First-principles data

- C in #227, substitutional Y impurity, charge 0, spin 1/2, about Cs symmetry, nucleus: C with 4 C at 1.50 to 1.56 Å, 2.16 Å from the atom with the most spin, mean of 2 alike: PBEsol on HSE06 geometries ¹³C isotropic hyperfine parameter a_iso 7.53 MHz, ¹³C anisotropic hyperfine parameter b (A∥ = a + 2b) 1.44 MHz, integrated spin magnetization in the atom's Voronoi volume 0.010 electrons
- surface step N2H4* + F* → NH2NH* + HF* on the (111) face of platinum: rev-vdW-DF2 (remark: not checked against measurements) reaction energy with each species adsorbed separately -0.52 eV